NiAs-type palladium monotelluride / r2SCAN meta-GGA / energy of formation -0.35 eV per atom [expt.: formation enthalpy = -39 kJ/mol (298 K)]